Simulation summary

beta-Ga2O3 (C2/m), As on Ga's site, octahedral Ga site, neutral, 1e20 defects/cm³, averaged over directions by PBEsol (partly with r2SCAN force constants) + T-matrix and Boltzmann transport (remark: the same calculation in r2SCAN missed its lab check) => lattice thermal conductivity at 300 K (free paths limited by boundaries to 20 nm) 5.33 W/(m K), lattice thermal conductivity at 300 K (free paths limited by boundaries to 100 nm) 8.49 W/(m K), lattice thermal conductivity at 300 K (free paths limited by boundaries to 1000 nm) 12.8 W/(m K)
AlN(0001), with NH2 on three in four of the top Al atoms and NH3 on the rest, surface Al atom (bonded to 3 N, and to Cl of the adsorbate; 1.9 Å below the adsorbate-free surface's top heavy atom) beside reacted Si2Cl6 (split into Cl5H2NSi2 (with NH2 from the slab, with no bond to the surface) and Cl (on Al)), coverage 1.00 per nm² by HSE06 ΔSCF on r2SCAN+rVV10 geometries (remark: its lab check passed, but had no case like this; the slab has an unscreened polarization field; the slab's own field lowers the top's lines by roughly 0.55 eV against the substrate's; its calibration, in a metal, may not carry over; other products may be lower) => core-level Al 2p3/2 binding energy (from the vacuum level of the adsorbate-free surface, calibrated to one measured line) 77.51 eV
amorphous In-Ga-Zn oxide (In:Ga:Zn = 5:1:6), O atom (bonded to 1 In and 3 Zn; 2.96 Å from the defect) at an O vacancy holding one H (charge -1; as H on metal; the missing O was bonded to 2 In and 2 Zn; nearest metals Zn at 1.8 Å, In at 2.0 Å, Zn at 2.3 Å, In at 2.7 Å and In at 3.7 Å) by r²SCAN (remark: not checked against measurements; a learned potential made the glass; it may ionize in a larger cell; metals trap two of the electrons, and in HSE06 such forms are almost never as stable as charge +1; without the cell's charged background, about 0.2 eV higher per unit of positive charge; with the core hole its sign may differ) => initial-state O 1s binding-energy shift (relative to its element's mean in the defect-free film) 0.20 eV, initial-state O 1s binding-energy shift (relative to the same atom without the defect) -0.10 eV
a single Cu adatom on two layers of pseudomorphic Cu on Ir(111) by transition-state theory on RPBE with r2SCAN+rVV10's prefactor (remark: not checked against measurements; the added element's arrangement is assumed; the prefactor is assumed, and may be tenfold off) => rate per path of exchange with a surface atom (25 °C) 0.12 s⁻¹, rate per path of exchange with a surface atom (100 °C) 55 s⁻¹, rate per path of exchange with a surface atom (250 °C) 60000 s⁻¹, rate per path of exchange with a surface atom (400 °C) 2.9e+06 s⁻¹
amorphous Si3N4 with 4.3 NH2 and 4.3 NH per nm², reaction C4H7O2* + H* → nPrCOOH at a full inhibitor layer of butanoic acid (bound by nPrCOOH + NH2* → C4H7O2* + NH3; 4.3 per nm²), 1.16 nm² cell by transition-state theory on HSE06-D3(BJ)//r2SCAN+rVV10 (remark: r2SCAN+rVV10 missed its lab check on layers' densities and losses; a higher saddle may lie on the way; its edge-sharing tetrahedra may be unusually reactive; one patch of a glass that a learned potential made; the slab has a lower form; with estimated vibrations) => log10 of the rate constant of the forward reaction in s⁻¹ (250 °C) -12.1
clean Rh(111), Mo atom (bonded to 2 O and 2 Cl, and to Rh of the surface) of intact adsorbed MoO2Cl2, coverage 1.01 × 10¹⁴ cm⁻² by r2SCAN ΔSCF on r2SCAN+rVV10 geometries (remark: not checked against measurements; at best metastable, as a reacted form is lower; less sure for a transition metal in a compound) => core-level Mo 3d5/2 binding-energy shift (relative to Mo bonded to 2 O and 2 Cl in gaseous MoO2Cl2, after adding the adsorbate-free surface's work function) -4.81 eV, initial-state part of the Mo 3d5/2 shift (relative to Mo bonded to 2 O and 2 Cl in gaseous MoO2Cl2, after adding the adsorbate-free surface's work function) -0.87 eV, final-state (screening) part of the Mo 3d5/2 shift (relative to Mo bonded to 2 O and 2 Cl in gaseous MoO2Cl2, after adding the adsorbate-free surface's work function) -3.94 eV
monoclinic AuAl (P21/m), hop of a host Al atom into an adjacent Al vacancy, hop of 3.43 Å from Al Wyckoff position 2e (closest atom Au, 2.59 Å away) to a symmetry-equivalent position, Δr = (0, -1, 0) in reduced coordinates of the β = 92° cell by LAK + a wind-force scattering model (remark: the same calculation in r2SCAN missed its lab check) => electron-wind coefficient K, the wind's effective charge times the resistivity (negative if pushed along the electron flow) (current along the jump) -80 μΩ cm
C2H4 on Si/Ti-terminated Ti5Si3(0001) by r2SCAN+rVV10//rev-vdW-DF2 (remark: the same calculation in rev-vdW-DF2 missed its lab check; run without spin, with rev-vdW-DF2's change with spin added; the program warned about an electronic state) => adsorption energy (negative if bound) -2.11 eV, formation energy (against CH4(g) and H2(g)) 0.50 eV
gas-phase reaction Si(nPr)(OMe)3 → Si(nPr)(OMe)2 + OMe by a collision-limit estimate on CCSD(T)//PBE0-D3(BJ) (remark: not checked against measurements) => log10 of an upper bound on the high-pressure rate constant in s⁻¹ (200 °C) -37.5, log10 of an upper bound on the high-pressure rate constant in s⁻¹ (300 °C) -27.5, log10 of an upper bound on the high-pressure rate constant in s⁻¹ (400 °C) -20.5
reaction Mo(CH2CHCH2)Cp(CO)2* → Mo(CH2CHCH2)Cp(CO)* + CO* on Mo(110) precovered with 1.7 CH2CHCH2 per nm², slab area 1.75 × 10⁻¹⁴ cm² per cell by harmonic transition-state theory on rev-vdW-DF2 (remark: this method missed its lab check on clean surfaces' barriers; may be too fast, as any rise to the separated fragments isn't counted) => log10 of the reaction probability per collision from the gas (300 °C, if the layer doesn't block it) 0.0
CH3CH(CH2)CH3 transfer from adsorbed Ti(CH3CH(CH2)CH3)Br3 to the Al-terminated Al3Ti(110) surface to leave adsorbed TiBr3 by harmonic transition-state theory on rev-vdW-DF2 (remark: this method missed its lab check on barriers) => log10 of the forward rate constant in s⁻¹ (200 °C) 8.4, log10 of the forward rate constant in s⁻¹ (300 °C) 9.2, log10 of the forward rate constant in s⁻¹ (400 °C) 9.7
orthorhombic NaBa2O (Cmme), r²SCAN geometry, a < c < b setting by LAK (remark: without dispersion, so weakly bound layers or chains may lie too far apart) => ballistic conductance per area (across the (111) plane) 0.189 ×10¹⁵ S/m²
an isolated pair of neutral Ne and W atoms, lowest electronic state found, positive if the W end is positive by scalar-relativistic r2SCAN => dipole moment (0.25 Å apart) -0.62 D, dipole moment (0.3 Å apart) 1.99 D, dipole moment (0.35 Å apart) 0.15 D, dipole moment (0.4 Å apart) -0.23 D, dipole moment (0.45 Å apart) -0.82 D, dipole moment (0.5 Å apart) -1.88 D
low-quartz SiO2 (0001) surface covered with geminal silanols at 9.7 OH groups per nm², etch step (*O)2SiF2 + COF2(g) → (*O)SiF3 + *OCOF (COF2 breaking the Si-O back bond), simulation box with 1.44 nm² in-plane area by transition-state theory on HSE06-D3(BJ)//r2SCAN+rVV10 with a ωB97M-V cluster correction (remark: r2SCAN+rVV10 missed its lab check on barriers) => log10 of the rate of crossing the barrier in s⁻¹ (from the gas at 1 Torr, per free site, 25 °C) -41.7, log10 of the rate of crossing the barrier in s⁻¹ (from the gas at 1 Torr, per free site, 250 °C) -24.0, log10 of the rate of crossing the barrier in s⁻¹ (from the gas at 1 Torr, per free site, 600 °C) -14.4, log10 of the rate constant of crossing the barrier in s⁻¹ (from the adsorbed state, 25 °C) -36.0, log10 of the rate constant of crossing the barrier in s⁻¹ (from the adsorbed state, 250 °C) -16.2, log10 of the rate constant of crossing the barrier in s⁻¹ (from the adsorbed state, 600 °C) -5.7
amorphous phase of In-Ga-Zn-O with 1:3:2 cation stoichiometry, Ga atom (bonded to 4 O; 3.16 Å from the defect) at an O vacancy holding one H (charge -1; as H on metal; the missing O was bonded to 1 Ga and 3 Zn; nearest metals Ga at 1.6 Å, Zn at 1.6 Å, Ga at 2.0 Å, Ga at 3.2 Å and Ga at 3.3 Å) by LAK on r2SCAN geometries (remark: such values missed their lab check; a learned potential made the glass; it may ionize in a larger cell; metals trap two of the electrons, and in HSE06 such forms are almost never as stable as charge +1; the sign means little, as η is near 1) => quadrupole coupling C_Q of ⁷¹Ga -9.8 MHz
zinc-blende CdTe (F-43m), Sn on Te's site, with the pure elements as reservoirs by rev-vdW-DF2 with HSE06 band edges (remark: not checked against measurements) => formation energy with Fermi level in mid gap 2.63 eV, most stable charge with Fermi level in mid gap 0.00 e